First-principles data

orthorhombic Al2O12W3 (Pbcn, no. 60); DFT-r2SCAN; cohesive energy with spin-orbit coupling: 6.35 eV/atom
RbOsH2Cl8 (P-1); r2SCAN+rVV10; cohesive energy with spin-orbit coupling: 2.98 eV/atom
RbIrS2 (R-3m); DFT-r2SCAN; cohesive energy with spin-orbit coupling: 4.09 eV/atom
cubic F3Ir (Fd-3m, no. 227); DFT-r2SCAN; cohesive energy with spin-orbit coupling: 3.79 eV/atom
rhombohedral Pt2RbS3 (R-3m, no. 166); DFT-r2SCAN; cohesive energy with spin-orbit coupling: 4.11 eV/atom
triclinic Hf2N2O (P1, no. 1); DFT-r2SCAN; cohesive energy with spin-orbit coupling: 7.35 eV/atom
rhombohedral F6OsRb (R-3, no. 148); DFT-r2SCAN; cohesive energy with spin-orbit coupling: 4.15 eV/atom
monoclinic F6MgPt (C2/m, no. 12); r2SCAN+rVV10; cohesive energy with spin-orbit coupling: 4.00 eV/atom
orthorhombic K2O2Pt (Cmc2_1, no. 36); DFT-r2SCAN; cohesive energy with spin-orbit coupling: 3.71 eV/atom
orthorhombic HfO5Y2 (Pnma, no. 62); DFT-r2SCAN; cohesive energy with spin-orbit coupling: 7.35 eV/atom
monoclinic LaO3Pt (C2/m, no. 12); DFT-r2SCAN; cohesive energy with spin-orbit coupling: 5.70 eV/atom
trigonal Cl6HfNaRb (P-31c, no. 163); r2SCAN+rVV10; cohesive energy with spin-orbit coupling: 4.01 eV/atom